Computed values

At the r2SCAN meta-GGA level, a free-standing 0.64 nm thick (001) film of TiSi2 (Fddd) (with a the shortest axis and c the longest, 3 atomic layers, with 5.1 F atoms/nm² adsorbed in an ordered layer on the top face) (remark: magnetic here, unlike the bulk, perhaps spuriously) shows a vertical distance of fluorine above the slab's uppermost atom of 1.79 Å and a minimum distance between adsorbed F and its nearest Ti neighbor of 1.79 Å.

According to r2SCAN meta-GGA, a self-supporting film (orientation (111), thickness 1.15 nm) of Al (Fm3̄m, #225) (5 atomic layers, with 7.3 F atoms/nm² adsorbed in an ordered layer on the top face) has a vertical distance of fluorine above the slab's uppermost atom of 1.25 Å and a minimum distance between adsorbed F and its nearest Al neighbor of 1.88 Å.

According to r2SCAN meta-GGA, a self-supporting film (orientation (111), thickness 1.78 nm) of Ir (Fm3̄m, #225) (8 atomic layers, with 7.8 F atoms/nm² adsorbed in an ordered layer on the top face) has a vertical distance of fluorine above the slab's uppermost atom of 1.93 Å and a minimum distance between adsorbed F and its nearest Ir neighbor of 1.93 Å.

According to r2SCAN meta-GGA, a self-supporting film (orientation (111), thickness 0.61 nm) of CoSi₂ (Fm3̄m, #225) (6 atomic layers, both faces Si-terminated and cut 0.77 Å above the next Co layer, with 8.2 F atoms/nm² adsorbed in an ordered layer on the top face) has a vertical distance of fluorine above the slab's uppermost atom of 1.61 Å and a minimum distance between adsorbed F and its nearest Si neighbor of 1.61 Å.

At the r2SCAN meta-GGA level, a self-supporting film (orientation (110), thickness 1.81 nm) of MoSi₂ (I4/mmm, #139) (8 atomic layers, with 5.6 F atoms/nm² adsorbed in an ordered layer on the top face) shows a vertical distance of fluorine above the slab's uppermost atom of 1.66 Å and a minimum distance between adsorbed F and its nearest Si neighbor of 1.66 Å.

According to r2SCAN meta-GGA, a self-supporting film (orientation (111), thickness 1.86 nm) of Cu (Fm3̄m, #225) (9 atomic layers, with 9 F atoms/nm² adsorbed in an ordered layer on the top face) has a vertical distance of fluorine above the slab's uppermost atom of 1.33 Å and a minimum distance between adsorbed F and its nearest Cu neighbor of 1.96 Å.

According to r2SCAN meta-GGA, a self-supporting film (orientation (100), thickness 0.72 nm) of NiAl (Pm3̄m, #221) (5 atomic layers, both faces Al-terminated, with 6.1 F atoms/nm² adsorbed in an ordered layer on the top face) has a vertical distance of fluorine above the slab's uppermost atom of 1.68 Å and a minimum distance between adsorbed F and its nearest Al neighbor of 1.68 Å.

At the r2SCAN meta-GGA level, a self-supporting film (orientation (110), thickness 0.72 nm) of Al₃Sc (Pm3̄m, #221) (5 atomic layers, both faces Al-terminated, with 4.2 F atoms/nm² adsorbed in an ordered layer on the top face) shows a vertical distance of fluorine above the slab's uppermost atom of 1.23 Å and a minimum distance between adsorbed F and its nearest Al neighbor of 1.88 Å.